Computed values

Mo3Rh5 in Amm2, orthorhombic by HISS -> near-Fermi-level density of states (DOS, window half-width ≈ 0.4 eV) 0.504 states/eV per atom
ordered PbSn2Zn0.5Hg0.5Se4 in C2/m, monoclinic by PET-OMat-S (machine-learned potential) (remark: doubtful: the cell and its end members may not have kept one structure) -> formation energy referenced to the P2/m phases of PbSn2HgSe4 and PbSn2ZnSe4 2.286 meV atom⁻¹
AsHfRh in Pnma, orthorhombic, Ga at the As position (Ga_As), 1 in every 8 substituted by DFT-LDA -> near-Fermi-level density of states (DOS, window half-width ≈ 0.4 eV) 0.431 states/eV per atom
Ga2Rh2Sr in I4/mmm, tetragonal by DFT-LDA (remark: doubtful: it includes the strain energy of another functional's geometry) -> formation energy per atom -0.69 eV per atom
S4SnZr(110) surface in Imma, orthorhombic, 10.3 Å thick film by DFT-LDA -> calculated smallest valence-to-conduction band gap at the same k-point 0.996 eV
Cr3Si-type Mo3Pt, W at the Mo position (W_Mo), 1 in every 24 substituted by rev-vdW-DF2 (remark: doubtful: it includes the strain energy of another functional's geometry) -> substitutional energy 0.13 eV
Br6Ca2Hg in C2/m, monoclinic by DFT-LDA (remark: doubtful) -> hole conductivity effective mass (directional harmonic mean) 1.103 m_0
Al4IIn4S7 in P1, triclinic, middle dopant–dopant configuration by DFT (r2SCAN) (remark: doubtful: it includes the strain energy of another functional's geometry) -> pair binding energy (negative = bound) 0.453 eV
Ti3Ru3Ir2PtSn3 in Imm2 by DFT (PBEsol) -> bulk modulus B 224 GPa
FeIr3 in Pm-3m, cubic, Ni at the Fe position (Ni_Fe), 1 in every 8 substituted by PBEsol+DMFT -> maximum dynamically screened moment of a d shell in the paramagnetic state 1.114 μB, largest instantaneous d-shell magnetic moment 2.160 μB
Ag12GaZn3 in P4/mmm, tetragonal, neutral antisite Ag on the Zn sublattice (Ag_Zn) (site 1 of 2), 32-atom supercell, referenced to the pure elements by r²SCAN+SOC (remark: doubtful: it includes the strain energy of another functional's geometry) -> E_form 0.00 eV
AlFe5Si4(101) surface in P4/mmm, tetragonal, 10.8 Å thick film by DFT (r2SCAN) -> total magnetic moment per atom 0.36 μ_B/atom
Al2LaPd2 in P4/nmm, tetragonal, Ag at the Pd position (Ag_Pd) (4-fold site), 1 in every 16 substituted by rev-vdW-DF2 -> near-Fermi-level density of states (DOS, window half-width ≈ 0.4 eV) 0.717 states/eV per atom
Hf2Ir6B in Fm-3m by DFT (r2SCAN) -> cell volume per atom 14.5 Å³/atom
Pt3Se8Ta in P-3m1, trigonal, neutral Se-site vacancy (V_Se) (site 4 of 4), simulation box of 36 atoms by r²SCAN+D3(BJ) -> average displacement of first-nearest-neighbor atoms away from the defect site -0.029 Å, maximum change in position of a host atom 0.378 Å
STeW in P-6m2, hexagonal, As at the Te position (As_Te), 1 in every 8 substituted by rVV10 -> substitutional energy 0.24 eV
Ga2V3(100) surface in P4/mbm, tetragonal, 13.0 Å thick film by DFT (PBEsol) -> near-Fermi-level density of states (DOS, window half-width ≈ 0.2 eV) 0.852 states/eV per atom
Zr2PdGa in P4/mmm, (110) surface, 4.3 Å film by WC (remark: doubtful: it includes the strain energy of another functional's geometry) -> surface energy σ 1.69 J/m2
CuHfNi2(100) surface in I4/mmm, tetragonal, 5.6 Å thick film by AM05 -> vacuum work function 3.75 eV
FSeY(101) surface in P4/nmm, tetragonal, 10.1 Å thick film by HSEsol -> calculated smallest valence-to-conduction band gap at the same k-point 2.567 eV
Bi2Ti in I4/mcm, tetragonal by MACE-MPA-0 (machine-learned potential) -> elastic modulus C44 24.70 GPa, VRH Poisson's ratio 0.278, aggregate compressional wave velocity VP 3.244 km/s, speed of sound (shear waves, polycrystal) 1.798 km/s, Debye temperature derived from elastic moduli 205.3 K
Hf2Si2Ta(100) surface in P4/mbm, tetragonal, 10.2 Å thick film by r²SCAN+rVV10 -> surface energy σ 3.05 J/m2
TaNb6Mo2 in C2/m, (100) surface, 14.6 Å film by DFT (r2SCAN) -> surface energy σ 2.94 J/m2
SrPdMnGe2 in I-4m2, neutral Mn-on-Pd antisite, 25-atom cell by DFT (r2SCAN) -> near-Fermi-level density of states (DOS, window half-width ≈ 0.4 eV) 0.408 states/eV per atom, maximum local spin moment 3.943 μB